{"compound": "HfZr2TiO8", "space_group": "C222", "method": "DFT-PBEsol", "remark": "doubtful", "harmonic mean of the directional hole effective masses [m_e]": 2.755}
{"compound": "Pb₆S₅Te", "space_group": "P3m1", "method": "DFT-PBEsol", "harmonic mean of the directional hole effective masses [m_e]": 0.317}
{"compound": "AlScLa₂O₆", "space_group": "I4/m", "system": "under biaxial strain of +1% in the (100) plane", "method": "DFT-PBEsol", "harmonic mean of the directional hole effective masses [m_e]": 1.002, "E(ε) − E(0) [meV atom⁻¹]": 2.528, "mean in-plane stress σ_∥ (positive = tensile) [GPa]": 3.599}
{"compound": "ZrZnLa₂O₆", "space_group": "R-3", "method": "DFT-PBEsol", "harmonic mean of the directional hole effective masses [m_e]": 0.949}
{"compound": "Mg4SnSiO8", "space_group": "P2/m", "method": "DFT-PBE", "harmonic mean of the directional hole effective masses [m_e]": 2.316}
{"compound": "PbPS₃", "space_group": "P2₁/c", "method": "DFT-PBEsol", "harmonic mean of the directional hole effective masses [m_e]": 0.909}
{"compound": "copper(I) selenide", "space_group": "Pn-3m", "method": "PBEsol+D3(BJ)", "harmonic mean of the directional hole effective masses [m_e]": 0.664, "elastic constant C11 [GPa]": 55.49, "elastic constant C12 [GPa]": 62.09, "elastic constant C44 [GPa]": -11.75, "measured": "Cu2Se (α, Fm-3m): hole mass = 0.5 m_e"}
{"compound": "SnGe₂Si₃N₈", "space_group": "Pm", "system": "at 5 gigapascals", "method": "DFT (LDA)", "harmonic mean of the directional hole effective masses [m_e]": 1.437}
{"compound": "hexagonal yttrium oxysulfide", "system": "+2% biaxial strain parallel to (11-20), zero out-of-plane strain", "method": "DFT (LDA)", "harmonic mean of the directional hole effective masses [m_e]": 0.922}
{"compound": "B₃NP₂", "space_group": "P3m1", "method": "revTPSS", "harmonic mean of the directional hole effective masses [m_e]": 0.355}
{"compound": "HfAl₂PbO₆", "space_group": "Imm2", "method": "DFT-PBE", "harmonic mean of the directional hole effective masses [m_e]": 1.270}
{"compound": "CsAlSeTe", "space_group": "Fmmm", "system": "+3% uniaxial strain along [010]", "method": "DFT-PBE", "remark": "doubtful", "harmonic mean of the directional hole effective masses [m_e]": 0.640}
{"compound": "Ti₂ScRbO₆", "space_group": "I-42m", "system": "at 10 gigapascals", "method": "DFT-PBEsol", "harmonic mean of the directional hole effective masses [m_e]": 1.044}
{"compound": "RbOH", "space_group": "Cmcm", "system": "+3% shear strain between [010] and [001]", "method": "DFT-r2SCAN", "harmonic mean of the directional hole effective masses [m_e]": 2.033, "E(ε) − E(0) [meV atom⁻¹]": 0.246, "shear component of the stress tensor [GPa]": 0.160}
{"compound": "cesium lead iodide", "space_group": "I4/mcm", "system": "+3.6% uniaxial deformation along [100]", "method": "PBE+D3", "harmonic mean of the directional hole effective masses [m_e]": 0.200}
{"compound": "Al₂GaInO₆", "space_group": "Cm", "system": "under biaxial strain of +1.5% in the (010) plane", "method": "DFT (LDA)", "remark": "doubtful", "harmonic mean of the directional hole effective masses [m_e]": 2.977}
{"compound": "WSSe", "space_group": "P-3m1", "system": "under biaxial strain of +2% in the (0001) plane", "method": "GFN1-xTB (tight binding)", "harmonic mean of the directional hole effective masses [m_e]": 0.688, "E(ε) − E(0) [meV atom⁻¹]": 9.438, "mean in-plane stress σ_∥ (positive = tensile) [GPa]": 4.079}
{"compound": "Pb4GeSeTe4", "space_group": "R3m", "method": "DFT-PBEsol", "harmonic mean of the directional hole effective masses [m_e]": 0.212}
{"compound": "Al₄GaYN₆", "space_group": "Cm", "system": "under biaxial strain of +4.5% in the (100) plane", "method": "DFT-PBE", "harmonic mean of the directional hole effective masses [m_e]": 1.331}
{"compound": "zirconium titanate", "space_group": "I-4m2", "method": "DFT-r2SCAN", "harmonic mean of the directional hole effective masses [m_e]": 2.724}
{"compound": "Na₂SO", "space_group": "P31m", "method": "DFT (LDA)", "harmonic mean of the directional hole effective masses [m_e]": 2.683}
{"compound": "MoSSe", "space_group": "P-6m2", "method": "PBE+rVV10L", "harmonic mean of the directional hole effective masses [m_e]": 0.904}
{"compound": "Zn₄CdMg₃O₈", "space_group": "Pm", "method": "r²SCAN+D3(BJ)", "harmonic mean of the directional hole effective masses [m_e]": 0.814}
{"compound": "Na4Au2SbAs", "space_group": "Amm2", "system": "+0.75% biaxial strain in the (100) plane", "method": "DFT-PBEsol", "harmonic mean of the directional hole effective masses [m_e]": 0.287}